{"compound": "Ce3AlTiS7", "space_group": "P63, #173", "system": "(10-11)-oriented surface, top layer AlS, then a half-occupied layer of S, a half-occupied layer of S and Ce, from the bulk band edges", "method": "r²SCAN", "IP [eV]": 3.78}
{"compound": "Ga2GeS", "space_group": "I-42d, #122", "system": "(110)-oriented surface, top layer Ga2GeS, then Ga2GeS, from the bulk band edges", "method": "r²SCAN", "IP [eV]": 5.19}
{"compound": "BaSr3S4", "space_group": "P4/mmm, #123", "system": "(111)-oriented surface, top layer SrS, then SrS and SrS, from the bulk band edges", "method": "HSE06", "IP [eV]": 5.16}
{"compound": "half-Heusler ScNiSb", "system": "(111)-oriented surface, top layer Sc, then Ni, from the bulk band edges", "method": "r²SCAN", "IP [eV]": 3.32}